{"compound": "c-In2O3", "system": "Mg atom occupying an In lattice site, charge -1, on the In site with 6 O at 2.18 Å, atom: O with 3 In at 2.11 to 2.20 Å and 1 Mg at 2.15 Å, 2.1 Å from the defect", "method": "r2SCAN ΔSCF", "remark": "such values missed their lab check", "ΔE_B(O 1s) relative to the perfect crystal [eV]": -0.70, "initial-state contribution to the O 1s core-level shift relative to the perfect crystal [eV]": -0.80, "core-hole screening component of the oxygen 1s XPS chemical shift vs. the defect-free crystal [eV]": 0.10}